{"formula": "surface-bound SiClF3 on silicon-terminated tetragonal WSi2(112)", "xc": "detailed balance with unit sticking on optB88-vdW//rev-vdW-DF2", "remark": "the same calculation in rev-vdW-DF2 missed its lab check on binding energies", "log10 of the rate constant for desorption in s⁻¹ at 200 °C": 12.4, "log10 of the rate constant for desorption in s⁻¹ at 300 °C": 12.9, "log10 of the rate constant for desorption in s⁻¹ at 400 °C": 13.2}